Calculated properties

PBEsol predicts that MnNiC₂O₆ (No. 148) has a formation energy from the elements of -1.31 eV per atom.